- PdCuSr<sub>2</sub>O<sub>5</sub> (Cmc2<sub>1</sub>): r²SCAN+U calculated min. direct gap 0.53 eV
- WMg<sub>3</sub>N<sub>4</sub> (Pmn2<sub>1</sub>): hybrid DFT (HSE06) calculated min. direct gap 4.98 eV, calculated E<sub>g</sub> (with SOC) 4.81 eV, calculated minimum direct band gap with spin-orbit coupling 4.91 eV
- Li3Sm2DySe6 (C2/m): DFT (r2SCAN) (remark: 4f levels left out) calculated min. direct gap 2.37 eV
- La2CoGeO6 (P21/c): r²SCAN+U calculated min. direct gap 3.26 eV
- NpYNa<sub>2</sub>O<sub>6</sub> (P2<sub>1</sub>/c): hybrid DFT (HSE06) calculated min. direct gap 3.17 eV, calculated E<sub>g</sub> (with SOC) 2.78 eV, calculated minimum direct band gap with spin-orbit coupling 2.84 eV
- MgCdS2 (C2/m): hybrid DFT (HSE06) calculated min. direct gap 3.06 eV, calculated E<sub>g</sub> (with SOC) 3.06 eV
- UFr<sub>2</sub>S<sub>3</sub> (C2/m): hybrid DFT (HSE06) calculated min. direct gap 2.47 eV
- PdYF<sub>7</sub> (P2<sub>1</sub>/c): DFT (r2SCAN) calculated min. direct gap 2.36 eV
- VUCsCl<sub>6</sub> (P312): hybrid DFT (HSE06) calculated min. direct gap 3.12 eV
- LiGeCl<sub>3</sub> (R3m): hybrid DFT (HSE06) calculated min. direct gap 5.33 eV, calculated E<sub>g</sub> (with SOC) 5.24 eV
- Hf2ZrS6 (C2/m): hybrid DFT (HSE06) calculated min. direct gap 1.83 eV, calculated E<sub>g</sub> (with SOC) 1.68 eV, calculated minimum direct band gap with spin-orbit coupling 1.81 eV
- Y2ZnPtO6 (P21/c): DFT (r2SCAN) calculated min. direct gap 2.29 eV, calculated E<sub>g</sub> (with SOC) 2.20 eV